Simulation summary

Task: estimate the DFT (PBEsol) result for In3Ga5P2As6 (R3m) (+3.6% shear strain between [1-100] and [0001]).
Answer: frequency of the lowest Γ-point optical mode (negative values denote imaginary frequencies) 24.88 cm^-1

Q: What does DFT (PBEsol) give for BeAl$_{2}$Te$_{3}$Se (P1) (uniaxial strain ε = -1.5% along [100])?
A: The frequency of the lowest Γ-point optical mode (negative values denote imaginary frequencies) is 72.10 cm^-1, the mean electronic dielectric constant ε$_{∞}$ is 8.039 and the n$_{∞}$ (orientational average) is 2.835.

Q: What does r²SCAN+D3(BJ) give for Zr2Pt2Se7Te (P3m1) (+1.5% uniaxial strain along [1-100], other dimensions held)?
A: The frequency of the lowest Γ-point optical mode (negative values denote imaginary frequencies) is 17.87 cm^-1.

Q: What does r²SCAN+D3(BJ)-ATM give for RbLiWO$_{4}$ (I-4)?
A: The frequency of the lowest Γ-point optical mode (negative values denote imaginary frequencies) is 78.10 cm^-1, the mean electronic dielectric constant ε$_{∞}$ is 2.484, the n$_{∞}$ (orientational average) is 1.576 and the birefringence (n$_{e}$ − n$_{o}$) is 0.008.

Task: estimate the DFT (PBEsol) result for alpha-Zn$_{2}$V$_{2}$O$_{7}$ (C2/c) ([010]–[100] shear strain: +0.75%).
Answer: frequency of the lowest Γ-point optical mode (negative values denote imaginary frequencies) 72.51 cm^-1, mean electronic dielectric constant ε$_{∞}$ 4.478 and n$_{∞}$ (orientational average) 2.116

Q: What does DFT (PBEsol) give for Zr2AuZn (Cmmm)?
A: The frequency of the lowest Γ-point optical mode (negative values denote imaginary frequencies) is 73.83 cm^-1.

Q: What does HSE06 hybrid DFT give for ZrSi$_{4}$C$_{2}$Ge$_{3}$ (Imm2)?
A: The frequency of the lowest Γ-point optical mode (negative values denote imaginary frequencies) is 86.28 cm^-1.

Task: estimate the MACE-MPA-0 (machine-learned potential) result for CuPdP (P4/nmm).
Answer: frequency of the lowest Γ-point optical mode (negative values denote imaginary frequencies) 55.89 cm^-1

Q: What does MACE-MPA-0+D3(BJ) (machine-learned potential) give for AgIrS2 (R-3m)?
A: The frequency of the lowest Γ-point optical mode (negative values denote imaginary frequencies) is 25.11 cm^-1.

Task: estimate the DFT (PBEsol) result for Ca$_{4}$SbCl$_{5}$ (Immm).
Answer: frequency of the lowest Γ-point optical mode (negative values denote imaginary frequencies) 45.93 cm^-1

Task: estimate the DFT (PBEsol) result for Ba$_{5}$Sb$_{2}$OTe (P4/mmm).
Answer: frequency of the lowest Γ-point optical mode (negative values denote imaginary frequencies) -60.97 cm^-1

Task: estimate the DFT-LDA result for PbHgSe$_{2}$ (R3m).
Answer: frequency of the lowest Γ-point optical mode (negative values denote imaginary frequencies) 17.38 cm^-1

Q: What does MACE-MPA-0 (machine-learned potential) give for Fe$_{8}$B$_{3}$C (P422)?
A: The frequency of the lowest Γ-point optical mode (negative values denote imaginary frequencies) is -287.4 cm^-1.

Task: estimate the DFT (PBEsol) result for In$_{2}$GeBr$_{2}$I$_{2}$ (C2/m) (constrained to the In$_{2}$SnBr$_{2}$I$_{2}$ lattice).
Answer: frequency of the lowest Γ-point optical mode (negative values denote imaginary frequencies) -78.39 cm^-1, mean electronic dielectric constant ε$_{∞}$ 7.904 and n$_{∞}$ (orientational average) 2.812

Q: What does MACE-MPA-0+D3(BJ) (machine-learned potential) give for KLiSeO$_{4}$ (F-43m)?
A: The frequency of the lowest Γ-point optical mode (negative values denote imaginary frequencies) is -150.8 cm^-1.

Q: What does SevenNet-0 (machine-learned potential) give for VRu2Si (Fm-3m) (at 2.5 GPa) (remark: not the ground state)?
A: The frequency of the lowest Γ-point optical mode (negative values denote imaginary frequencies) is 67.92 cm^-1.